transition-state theory on r2SCAN+rVV10 predicts that the reaction N-H* + HfCl4 → N-HfCl3* + HCl at a full inhibitor layer of octylphosphonic acid (bound by OctPO3H2 + NH2* → PC8H18O3* + NH3; 4.3 per nm²), less one molecule per cell, on amorphous Si3N4 with 4.3 NH2 and 4.3 NH per nm² (1.16 nm² cell, gas at 10 Pa) (remark: not checked against measurements; its edge-sharing tetrahedra may be unusually reactive; one patch of a glass that a learned potential made; the reference layer relaxed to a lower form; the slab has a lower form; with estimated vibrations) has a log10 of the site-normalized net reaction rate in s⁻¹ at 150 °C, with competing channels neglected of -13.5, a log10 of the site-normalized net reaction rate in s⁻¹ at 250 °C, with competing channels neglected of -11.3 and a log10 of the site-normalized net reaction rate in s⁻¹ at 350 °C, with competing channels neglected of -9.8.
transition-state theory on HSE06-D3(BJ)//r2SCAN+rVV10 gives the reaction [C6H7N]* + HfCl4 → [C6H7N]·HfCl4* at a full inhibitor layer of aniline (bound by aniline → C6H6N* + H*; 1.7 per nm²) on amorphous HfO2 with no terminating surface groups (surface cell area 1.19 nm², p = 10 Pa) (remark: not checked against measurements; an unconfirmed saddle; one patch of a glass that a learned potential made; the product can fall back, so it assumes a further step that takes 1 s; with estimated vibrations) a log10 of the site-normalized net reaction rate in s⁻¹ at 150 °C, with competing channels neglected of -9.6, a log10 of the site-normalized net reaction rate in s⁻¹ at 250 °C, with competing channels neglected of -7.8 and a log10 of the site-normalized net reaction rate in s⁻¹ at 350 °C, with competing channels neglected of -6.5.
transition-state theory on optB88-vdW//r2SCAN+rVV10 gives the reaction MoCl5 → MoCl4* + Cl* at a full inhibitor layer of p-toluidine (bound by toluidine → C7H8N* + ½ H2; 5.6 per nm²), less one molecule per cell, on pristine TiN(100) (surface cell area 1.78 nm², p = 10 Pa) (remark: not checked against measurements; each molecule is taken to wait as the bound ion; from a constrained structure, not a true saddle; the adsorbed precursor is ionized, so this holds only at about one per cell; the product can fall back, so it assumes a further step that takes 1 s; the top may be a constrained point on the way into the layer; with estimated vibrations) a log10 of the site-normalized net reaction rate in s⁻¹ at 250 °C, with competing channels neglected of -17.7, a log10 of the site-normalized net reaction rate in s⁻¹ at 400 °C, with competing channels neglected of -17.1 and a log10 of the site-normalized net reaction rate in s⁻¹ at 550 °C, with competing channels neglected of -16.7.
transition-state theory on r2SCAN+rVV10 predicts that the reaction HfCl4 → HfCl4* (between the inhibitors) at a full inhibitor layer of p-toluidine (bound by toluidine → C7H8N* + ½ H2; 4.0 per nm²), less one molecule per cell, on bare Cu(111) surface (surface cell area 1.48 nm², p = 10 Pa) (remark: not checked against measurements; from a constrained structure, not a true saddle; the inhibitors move aside, over an unknown barrier; the top may be a constrained point on the way into the layer; with estimated vibrations) has a log10 of the site-normalized net reaction rate in s⁻¹ at 150 °C, with competing channels neglected of 0.5, a log10 of the site-normalized net reaction rate in s⁻¹ at 250 °C, with competing channels neglected of 0.5 and a log10 of the site-normalized net reaction rate in s⁻¹ at 350 °C, with competing channels neglected of 0.5.
transition-state theory on rev-vdW-DF2//r2SCAN+rVV10 gives the reaction F* + MoCl5 → Cl* + MoFCl4 at a full inhibitor layer of aniline (bound by aniline → aniline*; 0.9 per nm²) on amorphous Al2O3 surface with 7.2 F atoms per nm² (surface cell area 1.11 nm², p = 10 Pa) (remark: not checked against measurements; from a constrained structure, not a true saddle; one patch of a glass that a learned potential made; the products lie above the transition state; the slab has a lower form; with estimated vibrations) a log10 of the site-normalized net reaction rate in s⁻¹ at 250 °C, with competing channels neglected of -0.9, a log10 of the site-normalized net reaction rate in s⁻¹ at 400 °C, with competing channels neglected of -1.0 and a log10 of the site-normalized net reaction rate in s⁻¹ at 550 °C, with competing channels neglected of -1.1.
transition-state theory on HSE06-D3(BJ)//r2SCAN+rVV10 predicts that the reaction MoCl5 → MoCl4* + Cl* at a full inhibitor layer of ethanol (bound by EtOH + OH* → C2H5O* + H2O; 3.4 per nm²), less one molecule per cell, on amorphous WO3 with 4.1 OH per nm² (a model of tungsten's native oxide) (1.46 nm² cell, gas at 10 Pa) (remark: not checked against measurements; a lower path may exist; one patch of a glass that a learned potential made; the product can fall back, so it assumes a further step that takes 1 s; the top may be a constrained point on the way into the layer; with estimated vibrations) has a log10 of the site-normalized net reaction rate in s⁻¹ at 250 °C, with competing channels neglected of -1.4, a log10 of the site-normalized net reaction rate in s⁻¹ at 400 °C, with competing channels neglected of -4.1 and a log10 of the site-normalized net reaction rate in s⁻¹ at 550 °C, with competing channels neglected of -5.8.
transition-state theory on r2SCAN+rVV10 predicts that the reaction O-H* + Ru(EtCp)2 → O-Ru(EtCp)* + EtCpH (Ru(EtCp)2 = bis(ethylcyclopentadienyl)ruthenium) at a full inhibitor layer of 3-hexyne (bound by hexyne + H* → C6H11*; 2.8 per nm²), less one molecule per cell, on wurtzite-type CoO(0001) surface with a bridging OH coverage of 5.7 nm⁻² (model of the native oxide of Co) (surface cell area 1.40 nm², p = 10 Pa) (remark: not checked against measurements; with estimated vibrations) has a log10 of the site-normalized net reaction rate in s⁻¹ at 150 °C, with competing channels neglected of -23.1, a log10 of the site-normalized net reaction rate in s⁻¹ at 250 °C, with competing channels neglected of -18.9 and a log10 of the site-normalized net reaction rate in s⁻¹ at 350 °C, with competing channels neglected of -16.0.
transition-state theory on rev-vdW-DF2//r2SCAN+rVV10 predicts that the reaction Hf(NMe2)4 → Hf(NMe2)3* + NMe2* (Hf(NMe2)4 = tetrakis(dimethylamido)hafnium) at a full inhibitor layer of CF3C2H4SH (bound by CF3C2H4SH → C3H4SF3* + ½ H2; 5.7 per nm²) on bare Ru(0001) (1.57 nm² cell, gas at 10 Pa) (remark: not checked against measurements; a surface atom is drawn up, over an unknown barrier; from a constrained structure, not a true saddle; the final products' energy is unknown; the inhibitors move aside, over an unknown barrier; with estimated vibrations) has a log10 of the site-normalized net reaction rate in s⁻¹ at 150 °C, with competing channels neglected of -90.8, a log10 of the site-normalized net reaction rate in s⁻¹ at 250 °C, with competing channels neglected of -74.8 and a log10 of the site-normalized net reaction rate in s⁻¹ at 350 °C, with competing channels neglected of -63.8.
transition-state theory on optB88-vdW//r2SCAN+rVV10 predicts that the reaction N-H* + HfCl4 → N-HfCl3* + HCl at a full inhibitor layer of butanethiol (bound by BuSH + NH2* → C4H9S* + NH3; 3.4 per nm²), less one molecule per cell, on dimerized Si(100)-(2×1) slab bearing one NH2 per dimer along one side of the row and one H per dimer along the other (surface cell area 1.18 nm², p = 10 Pa) (remark: not checked against measurements; from a constrained structure, not a true saddle; with estimated vibrations) has a log10 of the site-normalized net reaction rate in s⁻¹ at 150 °C, with competing channels neglected of -3.8, a log10 of the site-normalized net reaction rate in s⁻¹ at 250 °C, with competing channels neglected of -0.5 and a log10 of the site-normalized net reaction rate in s⁻¹ at 350 °C, with competing channels neglected of -0.1.
transition-state theory on r2SCAN+rVV10 predicts that the reaction CoCp(CO)2 → Co(C5H5)(CO)* + CO (CoCp(CO)2 = dicarbonyl(cyclopentadienyl)cobalt) at a full inhibitor layer of acetic acid (bound by AcOH + OH* → C2H3O2* + H2O; 3.4 per nm²) on amorphous SiO2 with 4.1 OH per nm² (1.45 nm² cell, gas at 10 Pa) (remark: not checked against measurements; from a constrained structure, not a true saddle; one patch of a glass that a learned potential made; the slab has a lower form; with estimated vibrations) has a log10 of the site-normalized net reaction rate in s⁻¹ at 150 °C, with competing channels neglected of -21.5, a log10 of the site-normalized net reaction rate in s⁻¹ at 250 °C, with competing channels neglected of -17.4 and a log10 of the site-normalized net reaction rate in s⁻¹ at 350 °C, with competing channels neglected of -14.6.
transition-state theory on optB88-vdW//r2SCAN+rVV10 predicts that the reaction HfCp2Cl2 → C10H9Cl2Hf* + H* (by C-H scission; HfCp2Cl2 = dichlorobis(cyclopentadienyl)hafnium) at a full inhibitor layer of butanethiol (bound by BuSH → C4H9S* + ½ H2; 6.1 per nm²) on bare W(110) surface (surface cell area 1.48 nm², p = 10 Pa) (remark: not checked against measurements; from a constrained structure, not a true saddle; the final products' energy is unknown; the inhibitors move aside, over an unknown barrier; with estimated vibrations) has a log10 of the site-normalized net reaction rate in s⁻¹ at 150 °C, with competing channels neglected of -82.0, a log10 of the site-normalized net reaction rate in s⁻¹ at 250 °C, with competing channels neglected of -66.7 and a log10 of the site-normalized net reaction rate in s⁻¹ at 350 °C, with competing channels neglected of -56.3.
transition-state theory on r2SCAN+rVV10 gives the reaction C6H6N* + H2O → aniline + OH* at a full inhibitor layer of aniline (bound by aniline + OH* → C6H6N* + H2O; 3.8 per nm²) on Ru(0001) surface covered by disordered RuO2 with 3.8 OH/nm² (Ru native-oxide model) (surface cell area 1.57 nm², p = 10 Pa) (remark: this method missed its lab check on layers' densities and losses; a higher saddle may lie on the way; an upper limit; its electronic state is in doubt; one patch of a glass that a learned potential made) a log10 of the site-normalized net reaction rate in s⁻¹ at 150 °C, with competing channels neglected of -4.4, a log10 of the site-normalized net reaction rate in s⁻¹ at 250 °C, with competing channels neglected of -1.0, a log10 of the site-normalized net reaction rate in s⁻¹ at 350 °C, with competing channels neglected of 0.1 and a log10 of the site-normalized net reaction rate in s⁻¹ at 450 °C, with competing channels neglected of 0.5.